Simulation summary

According to DFT (PBEsol), AuAg [#221] (remark: doubtful: it includes the strain energy of another functional's geometry) has a total energy with respect to the CuPt structure type of 43.15 meV atom⁻¹.
At the MACE-MPA-0 (machine-learned potential) level, FeNi [#221] shows a total energy with respect to the CuPt structure type of 45.76 meV atom⁻¹.
According to DFT (PBE), WCu [#221] (remark: doubtful: it includes the strain energy of another functional's geometry) has a total energy with respect to the CuPt structure type of 206.0 meV atom⁻¹.
According to PET-OMat-S (machine-learned potential), B2 MgSc [Pm-3m] (started as Pmma) has a total energy with respect to the CuPt structure type of -56.48 meV atom⁻¹.
At the MS2 level, TaCu [#221] (started as CsCl type) (remark: doubtful: it includes the strain energy of another functional's geometry) shows a total energy with respect to the CuPt structure type of -113.2 meV atom⁻¹.
According to EAM (force field), TiMg [#221] has a total energy with respect to the CuPt structure type of 213.4 meV atom⁻¹.
According to revPBE, NiPt [#221] (remark: doubtful: it includes the strain energy of another functional's geometry) has a total energy with respect to the CuPt structure type of 56.02 meV atom⁻¹.
According to MACE-MPA-0 (machine-learned potential), PtAu [#221] has a total energy with respect to the CuPt structure type of 100.7 meV atom⁻¹.
According to MACE-MPA-0 (machine-learned potential), RuCo [#221] has a total energy with respect to the CuPt structure type of 128.8 meV atom⁻¹.